First-principles data

crystal; space group; theory; result
cubic WBe; Pm-3m, #221; DFT (PBE); average volume per atom 12.1 A^3/atom
trigonal MgGaSbTe; P3m1, #156; r²SCAN+rVV10; average volume per atom 30.8 A^3/atom
orthorhombic NaCrOF2; Pnma, #62; r2SCAN meta-GGA; "crystal density 3.94 g/cm3; cohesive energy E_c 4.50 eV atom⁻¹"
MgSi2O3(SO4)2; C2; HSE06 hybrid DFT; average volume per atom 14.5 A^3/atom
monoclinic Sr2IrNbO6; P2_1/m, #11; r2SCAN meta-GGA; total magnetic moment per atom 0.00 μB/atom
monoclinic Cs2BeSiO4; C2, #5; HSE06 hybrid DFT; calculated minimum direct energy gap 6.37 eV
monoclinic Th2O(AsO4)2; C2/m, #12; DFT (PBE); ΔH_f -2.47 eV atom⁻¹
Hf2Zr2In; Cmmm; r2SCAN meta-GGA; bulk modulus K 103 GPa
rhombohedral Y3ScO6; R3, #146; r2SCAN meta-GGA; total magnetic moment per atom 0.00 μB/atom
monoclinic Bi2CuO2I3; P2_1/m, #11; r²SCAN+rVV10; total magnetic moment per atom 0.00 μB/atom
BiBO3; R3m; HSE06 hybrid DFT; calculated minimum direct energy gap 4.76 eV
tetragonal ordered K1.5Na0.5WTcO6; I-42d, #122; r²SCAN+rVV10, averaged at 300 K; average hole effective mass 1.38 m₀
trigonal LiCaBe2Si2; P-3m1, #164; r2SCAN meta-GGA; total magnetic moment per atom 0.00 μB/atom
orthorhombic Y3Pd2Si; Pnma, #62; r2SCAN meta-GGA; total magnetic moment per atom 0.00 μB/atom
trigonal BaGd2O2F4; P-3m1, #164; DFT (PBE); calculated minimum direct energy gap 3.29 eV
rhombohedral LiSbF6; R-3, #148; r²SCAN+rVV10; total magnetic moment per atom 0.00 μB/atom